Computed values

Calculations on migration of the F interstitial in diamond-cubic germanium (Fd-3m) (path: the lowest for long-range travel, charge -1) with HSE06 (remark: the same calculation in r2SCAN missed its lab check) yield a lowest principal value of the migration dipole tensor, P_saddle − ⟨P_ground⟩ with the ground state averaged over its orientations (positive when it dilates the lattice) of -5.0 eV, an intermediate principal value of the saddle-point elastic dipole tensor relative to the orientation-averaged ground state (positive = expansive) of 4.3 eV and a highest principal value of the activation elastic dipole tensor (saddle point minus orientation-averaged ground state, positive for expansion) of 4.3 eV. With one-shot HSE06 on r2SCAN+rVV10 orbitals and geometries, we obtain for a free-standing HfO₂ slab (parent phase: polar orthorhombic Pca21, orientation: (101), cation layers: 4) ([001] polar axis, 1×2 in-plane supercell, 1 extra O²⁻ on the positive surface and 1 missing from the negative surface per 73 Å²) (remark: not checked against measurements; it may have no barrier to the lower form; only metastable; the k-mesh can miss a band edge) an IP of the P+ surface of 6.93 eV, an ionization potential of the negatively polarized surface of 6.95 eV, a depth of the conduction band minimum below the vacuum level of the positive polar face of 2.52 eV, an electron affinity of the negative polar surface of 2.54 eV and a calculated E_gap (counting any surface states) of 4.41 eV.